Calculated properties

With DFT (PBEsol), we obtain for rhombohedral PtCoOSe in R3m (+0.8% equibiaxial strain in (0001)) a lattice parameter a of 3.092 angstrom, a lattice constant c of 19.75 angstrom, a ρ of 10.63 g/cm^3, an average nearest-neighbor distance of 2.049 angstrom, a minimum first-shell coordination distance d_min of Pt of 1.976 angstrom and a maximum distance from Pt to its first-shell neighbors of 1.976 angstrom.
Calculations on rhombohedral Cd2Zn3S4Se in R3m (-2.4% equibiaxial strain in (0001)) with DFT (PBEsol) yield a lattice parameter a of 3.838 angstrom, a lattice constant c of 50.02 angstrom, a ρ of 4.905 g/cm^3, an average nearest-neighbor distance of 2.373 angstrom, a minimum first-shell coordination distance d_min of S of 2.305 angstrom and a maximum distance from S to its first-shell neighbors of 2.489 angstrom.
Calculations on orthorhombic Nb3WO8 in Cmmm (under 9 GPa pressure) with r2SCAN meta-GGA yield a lattice parameter a of 6.927 angstrom, a b of 6.959 angstrom, a lattice constant c of 5.613 angstrom, a ρ of 7.248 g/cm^3, an average nearest-neighbor distance of 1.971 angstrom and a minimum first-shell coordination distance d_min of W of 1.914 angstrom.
Calculations on tetragonal WCrCN in I-4m2 (under 6 GPa pressure) with DFT (PBEsol) yield a lattice parameter a of 4.187 angstrom, a lattice constant c of 8.409 angstrom, a ρ of 11.80 g/cm^3, an average nearest-neighbor distance of 2.051 angstrom, a minimum first-shell coordination distance d_min of C of 2.036 angstrom and a maximum distance from C to its first-shell neighbors of 2.169 angstrom.
Calculations on trigonal TaNbCN in P3m1 with DFT (PBEsol) yield a lattice parameter a of 3.232 angstrom, a lattice constant c of 5.876 angstrom, a ρ of 9.366 g/cm^3, an average nearest-neighbor distance of 2.028 angstrom, a minimum first-shell coordination distance d_min of C of 2.025 angstrom and a maximum distance from C to its first-shell neighbors of 2.078 angstrom.
Calculations on orthorhombic WCr3O8 in Cmmm (-0.8% equibiaxial strain in (001)) with DFT (PBEsol) yield a lattice parameter a of 6.281 angstrom, a b of 6.417 angstrom, a lattice constant c of 5.888 angstrom, a ρ of 6.546 g/cm^3, an average nearest-neighbor distance of 1.909 angstrom and a minimum first-shell coordination distance d_min of Cr of 1.894 angstrom.
With DFT-LDA, we obtain for rhombohedral Hf2Pb3C3Sn2 in R3m (under 2 GPa pressure) a lattice parameter a of 3.427 angstrom, a lattice constant c of 58.77 angstrom, a ρ of 10.43 g/cm^3, an average nearest-neighbor distance of 2.364 angstrom, a minimum first-shell coordination distance d_min of Pb of 2.181 angstrom and a maximum distance from Pb to its first-shell neighbors of 2.235 angstrom.
With DFT (PBE), we obtain for tetragonal hafnia (HfO2) in P4_2/nmc (-1% equibiaxial strain in (110)) a lattice parameter a of 3.578 angstrom, a lattice constant c of 5.176 angstrom, a ρ of 10.55 g/cm^3, an average nearest-neighbor distance of 2.064 angstrom, a minimum first-shell coordination distance d_min of Hf of 2.064 angstrom and a maximum distance from Hf to its first-shell neighbors of 2.064 angstrom. In the lab, unstrained HfO2 (phase not stated) shows a density of 10.2 g/cm³.
With PBE+U, we obtain for monoclinic Cs2Mn2O3 in P2_1/c a lattice parameter a of 6.247 angstrom, a b of 6.660 angstrom, a lattice constant c of 7.085 angstrom and a conventional unit-cell parameter β of 113.7 degrees.
With DFT (PBEsol), we obtain for IrAgCuAl9 in P4mm (+0.75% biaxial strain in the (001) plane) a lattice parameter a of 3.961 angstrom, a lattice constant c of 11.68 angstrom, a ρ of 5.496 g/cm^3, an average nearest-neighbor distance of 2.738 angstrom, a minimum first-shell coordination distance d_min of Ag of 2.801 angstrom and a maximum distance from Ag to its first-shell neighbors of 2.891 angstrom.
Calculations on Cu3Se2 in P-421m with DFT (PBEsol) yield a lattice parameter a of 6.235 angstrom, a lattice constant c of 4.336 angstrom, a ρ of 6.868 g/cm^3, an average nearest-neighbor distance of 2.420 angstrom, a minimum first-shell coordination distance d_min of Se of 2.399 angstrom and a maximum distance from Se to its first-shell neighbors of 2.502 angstrom. Measurements on it find a = 6.402, c = 4.276 Å (umangite, tetragonal) and a density of 6.604 g/cm³ (umangite, tetragonal, 298 K, natural mineral).
With DFT (PBEsol), we obtain for orthorhombic Ti3MoSi8 in C222 (+1% equibiaxial strain in (001)) a lattice parameter a of 4.768 angstrom, a b of 8.240 angstrom, a lattice constant c of 8.460 angstrom, a ρ of 4.638 g/cm^3, an average nearest-neighbor distance of 2.509 angstrom and a minimum first-shell coordination distance d_min of Si of 2.494 angstrom.
Calculations on trigonal Al3B3N4As2 in P3m1 (under 3 GPa pressure) with r2SCAN+D3(BJ) yield a lattice parameter a of 2.928 angstrom, a lattice constant c of 19.60 angstrom, a ρ of 3.644 g/cm^3, an average nearest-neighbor distance of 1.833 angstrom, a minimum first-shell coordination distance d_min of As of 2.033 angstrom and a maximum distance from As to its first-shell neighbors of 2.499 angstrom.
With DFT (PBE), we obtain for AgCuCl2 in P3m1 (at 2 GPa) a lattice parameter a of 3.825 angstrom, a lattice constant c of 6.946 angstrom, a ρ of 4.572 g/cm^3, an average nearest-neighbor distance of 2.347 angstrom, a minimum first-shell coordination distance d_min of Cu of 2.269 angstrom and a maximum distance from Cu to its first-shell neighbors of 2.348 angstrom.
Calculations on Ge2SSe in Pmn21 with rev-vdW-DF2 yield a lattice parameter a of 3.788 angstrom, a b of 10.81 angstrom, a lattice constant c of 4.353 angstrom, a ρ of 4.774 g/cm^3 and an average nearest-neighbor distance of 2.514 angstrom.
Calculations on tetragonal Mn4SiP8 in I4_1/a with DFT (PBE) yield a lattice parameter a of 11.13 angstrom and a lattice constant c of 6.452 angstrom.
Calculations on monoclinic SnSi4Ge11 in Pm (+2% equibiaxial strain in (010)) with r2SCAN meta-GGA yield a lattice parameter a of 7.057 angstrom, a b of 3.972 angstrom, a lattice constant c of 13.40 angstrom, a ρ of 4.554 g/cm^3, an average nearest-neighbor distance of 2.444 angstrom and a minimum first-shell coordination distance d_min of Si of 2.352 angstrom.
Calculations on w-BN in P63mc with DFT (PBE) yield a lattice parameter a of 2.555 angstrom, a lattice constant c of 4.225 angstrom, a ρ of 3.450 g/cm^3 and an average nearest-neighbor distance of 1.567 angstrom. In the lab, it shows a = 2.55 Å (wurtzite, 300 K) and a density of 3.48 g/cm³ (wurtzite, 300 K).
Calculations on Ta2NbN3 in P3m1 with r2SCAN meta-GGA yield a lattice parameter a of 3.151 angstrom, a lattice constant c of 18.20 angstrom, a ρ of 10.54 g/cm^3 and an average nearest-neighbor distance of 1.971 angstrom.
With DFT (PBE), we obtain for trigonal lanthanum lutetium oxide (LaLuO3) in P-3m1 a lattice parameter a of 3.773 angstrom, a lattice constant c of 11.83 angstrom, a ρ of 8.238 g/cm^3, an average nearest-neighbor distance of 2.325 angstrom, a minimum first-shell coordination distance d_min of La of 2.304 angstrom and a maximum distance from La to its first-shell neighbors of 2.703 angstrom.
Calculations on tetragonal VSi5C6 in P-4m2 (under 2.5 GPa pressure) with DFT (PBEsol) yield a lattice parameter a of 3.079 angstrom, a lattice constant c of 13.14 angstrom, a ρ of 3.511 g/cm^3, an average nearest-neighbor distance of 1.882 angstrom, a minimum first-shell coordination distance d_min of V of 1.925 angstrom and a maximum distance from V to its first-shell neighbors of 1.925 angstrom.
With PBE+U, we obtain for tetragonal GdPt3Ge in P4/nmm a lattice parameter a of 5.750 angstrom and a lattice constant c of 5.709 angstrom.
Calculations on hexagonal SiGe in P6_3mc (-1.5% equibiaxial strain in (11-20)) with DFT (PBEsol) yield a lattice parameter a of 3.885 angstrom, a lattice constant c of 12.69 angstrom, a ρ of 3.988 g/cm^3, an average nearest-neighbor distance of 2.373 angstrom, a minimum first-shell coordination distance d_min of Si of 2.359 angstrom and a maximum distance from Si to its first-shell neighbors of 2.397 angstrom.
Calculations on rhombohedral Sn3SiO8 in R-3 (+2.4% equibiaxial strain in (0001)) with DFT (PBEsol) yield a lattice parameter a of 7.073 angstrom, a lattice constant c of 8.711 angstrom, a ρ of 6.760 g/cm^3, an average nearest-neighbor distance of 1.938 angstrom, a minimum first-shell coordination distance d_min of Sn of 2.051 angstrom and a maximum distance from Sn to its first-shell neighbors of 2.199 angstrom.